Simulation summary

compound	symmetry	method	result
orthorhombic lanthanum diselenide (LaSe2)	Pma2	r²SCAN+rVV10	electron mass (along a) 0.35 m_e; electron mass (along b) 0.37 m_e; electron mass (along c) 0.62 m_e
CsNa2GaF6	R3	r2SCAN	electron mass (in the ab plane) 0.57 m_e; electron mass (along c) 0.53 m_e
Rb4TlF5	I4	r2SCAN	electron mass (in the ab plane) 1.1 m_e; electron mass (along c) 1.2 m_e
monoclinic C4H11GaN2S2	P21/c	r²SCAN+rVV10	electron mass (along a) 1.1 m_e; electron mass (along b) 19 m_e; electron mass (normal to the ab plane) 37 m_e
TiVO3	P1	r²SCAN+U	electron mass (at 19° from [1−10]) 4.0 m_e; electron mass (at 14° from [10−1]) 4.3 m_e; electron mass (at 9° from [111]) 7.2 m_e
monoclinic VPuKO5	C2/c	r2SCAN	electron mass (along c) 1.7 m_e; electron mass (along b) 12 m_e; electron mass (normal to the bc plane) 15 m_e
trigonal TiNiAsO6	P-31c	r²SCAN+U	electron mass (in the ab plane) 4.7 m_e; electron mass (along c) 3.0 m_e
monoclinic AlIn2AsSe3	Cm	r²SCAN+rVV10	electron mass (along b) 0.13 m_e; electron mass (at 4° from the normal to the ab plane) 0.14 m_e; electron mass (at 4° from a) 0.22 m_e
HgSb4Se7	P-3m1	r²SCAN+rVV10	electron mass (in the ab plane) 0.13 m_e; electron mass (along c) 0.17 m_e
triclinic WBi14O24	P1	r2SCAN	electron mass (at 17° from the normal to the ab plane) 0.86 m_e; electron mass (at 21° from [1−10]) 1.1 m_e; electron mass (at 13° from [110]) 2.1 m_e
triclinic AuPtF6	P-1	r2SCAN	electron mass (along [01−1]) 2.5 m_e; electron mass (at 4° from [011]) 21 m_e
PdSeBr2	P-1	r²SCAN+rVV10	electron mass (at 20° from the normal to the ac plane) 0.45 m_e; electron mass (at 16° from c) 0.96 m_e; electron mass (at 16° from a) 1.1 m_e